Simulation summary

When Bi1 C2 Ta1 (R3m, rhombohedral) is calculated with PBE+D3(BJ) (remark: without LO-TO splitting), the maximum zone-center phonon frequency (no LO-TO splitting) is 731 cm⁻¹.